Calculated properties

compound & system & method & remark & integrated IR absorption intensity per cell, polarised along the surface normal [km/mol] \\
\hline
(101) surface of α-cristobalite SiO2 with 4.9 Q³ silanols/nm² & band of the rock of CH3 bonded to Si (the 3rd highest in wavenumber of 3 such; one mode per cell) at the reacting site before the step O-SiMe3* + Al2Me6 → O-Al2Me5* + SiMe4 (earlier: SiMe3(NMe2) binds at O-H and loses NMe2 as HNMe2), 1.6 nm² cell & r2SCAN+rVV10 & not checked against measurements & 0.0 \\
amorphous InGaZnO4 with 6.9 OH per nm² & band of the Ga-O stretch of OH bonded to Ga (one mode per cell) at the reacting site before the step O-SiH3* + H2O → O-SiH2(OH)* + H2 (earlier: SiH3(NiPr2) binds at O-H and loses NiPr2 as HNiPr2), 1.2 nm² cell & r2SCAN+rVV10 & not checked against measurements; one small patch, and a learned potential made the glass & 14 \\